Computed values

Task: estimate the HSE06 hybrid DFT result for an Ag_Zn-V_Zn pair in wurtzite zinc(II) oxide (charge +1, spin 1, about C1 symmetry, nucleus: Ag with 4 O at 1.89 to 2.25 Å, part of the defect, 4.67 Å from the atom with the most spin) (remark: transition-metal guests' couplings missed their lab check; the ground state is unsure).
Answer: isotropic ¹⁰⁷Ag hyperfine coupling a 2.69 MHz and axial ¹⁰⁷Ag hyperfine coupling b (A∥ = a + 2b) -7.01 MHz